First-principles data

When tetragonal Zr2MoSi2 [P4/mbm, No. 127] is calculated with r2SCAN, the E_form is -0.84 eV per atom. We ran HSE06 on trigonal Y3Ta7O22 [P321, No. 150] and found that its E_form is -3.19 eV per atom. When GdSn2NbV8O28 [P-1] is calculated with r2SCAN, the E_form is -2.53 eV per atom. We ran r2SCAN on YThO3I [P-3m1] and found that its E_form is -3.56 eV per atom. We ran r2SCAN on orthorhombic Au2AlGe3As [Pmma, No. 51] and found that its E_form is -0.11 eV per atom. When tetragonal KTlInAlTe4 [P4/nbm, No. 125] is calculated with r2SCAN+rVV10, the E_form is -0.71 eV per atom. We ran vdW-DF3-opt2 on BiInO3 [P-3] and found that its E_form is -1.51 eV per atom. We ran r2SCAN on Cs3Rb2Ti8O18 [Pm] and found that its E_form is -2.98 eV per atom. We ran r2SCAN on monoclinic Li2AgNbSi4O12 [P2_1, No. 4] and found that its E_form is -2.68 eV per atom. We ran r2SCAN on orthorhombic Na2HgGeO4 [Pmn2_1, No. 31] and found that its E_form is -1.53 eV per atom. When MgBe3S4 [Pmn21] is calculated with HSE06, the E_form is -1.24 eV per atom. When triclinic MoCd8As15 [P1, No. 1] is calculated with r2SCAN+rVV10, the E_form is 0.02 eV per atom.